Computed values

Q: What does HSE06 on r²SCAN geometries give for the 24 In atoms in amorphous indium zinc oxide with an atomic In:Zn ratio of 1:2 (defect-free, quenched sample 6) (remark: such values missed their lab check, which had only other elements; a learned potential made the glass)?
A: The all-site mean magnitude of C_Q (e²qQ/h) for ¹¹⁵In is 214 MHz, the mean absolute ¹¹⁵In quadrupolar coupling constant C_Q over the 15 sites coordinated by 5 O atoms is 226 MHz and the mean absolute ¹¹⁵In quadrupolar coupling constant C_Q over the 9 sites coordinated by 6 O atoms is 193 MHz.

Task: estimate the r²SCAN result for the 12 In atoms in amorphous indium zinc oxide with an atomic In:Zn ratio of 1:5 (defect-free, quenched sample 3) (remark: such values missed their lab check, which had only other elements; a learned potential made the glass).
Answer: all-site mean magnitude of C_Q (e²qQ/h) for ¹¹⁵In 187 MHz, mean absolute ¹¹⁵In quadrupolar coupling constant C_Q over the 6 sites coordinated by 5 O atoms 206 MHz and mean absolute ¹¹⁵In quadrupolar coupling constant C_Q over the 6 sites coordinated by 6 O atoms 167 MHz

Task: estimate the HSE06 on r²SCAN geometries result for amorphous In-Ga-Zn oxide (In:Ga:Zn = 1:1:4) (defect-free) (remark: such values missed their lab check, which had only other elements; a learned potential made the glass).
Answer: mean absolute ¹¹⁵In quadrupolar coupling constant C_Q averaged over 6 quenched samples 213 MHz, lower end of the range of mean ¹¹⁵In C_Q magnitudes across 6 quenched samples 183 MHz, mean absolute ¹¹⁵In quadrupolar coupling constant C_Q (maximum of 6 quenched samples) 249 MHz and 1σ quench-to-quench scatter of the mean absolute C_Q of ¹¹⁵In (6 quenched samples) 23 MHz

Q: What does r²SCAN give for the 12 In atoms in amorphous InGaZnO_x (In/Ga/Zn molar ratio 1/4/1) (defect-free, quenched sample 6) (remark: such values missed their lab check, which had only other elements; a learned potential made the glass)?
A: The all-site mean magnitude of C_Q (e²qQ/h) for ¹¹⁵In is 178 MHz, the mean absolute ¹¹⁵In quadrupolar coupling constant C_Q over the 6 sites coordinated by 5 O atoms is 188 MHz and the mean absolute ¹¹⁵In quadrupolar coupling constant C_Q over the 4 sites coordinated by 6 O atoms is 162 MHz.

Q: What does r²SCAN with semicore states give for amorphous In-Ga oxide (In:Ga = 2:1) (defect-free) (remark: such values missed their lab check, which had only other elements; a learned potential made the glass)?
A: The mean absolute ¹¹⁵In quadrupolar coupling constant C_Q averaged over 8 quenched samples is 220 MHz, the lower end of the range of mean ¹¹⁵In C_Q magnitudes across 8 quenched samples is 208 MHz, the mean absolute ¹¹⁵In quadrupolar coupling constant C_Q (maximum of 8 quenched samples) is 234 MHz and the 1σ quench-to-quench scatter of the mean absolute C_Q of ¹¹⁵In (8 quenched samples) is 10 MHz.

Task: estimate the r²SCAN result for the 18 In atoms in amorphous InGaZnO_x (In/Ga/Zn molar ratio 1/1/2) (defect-free, quenched sample 8) (remark: such values missed their lab check, which had only other elements; a learned potential made the glass).
Answer: all-site mean magnitude of C_Q (e²qQ/h) for ¹¹⁵In 206 MHz, mean absolute ¹¹⁵In quadrupolar coupling constant C_Q over the 8 sites coordinated by 5 O atoms 213 MHz and mean absolute ¹¹⁵In quadrupolar coupling constant C_Q over the 8 sites coordinated by 6 O atoms 173 MHz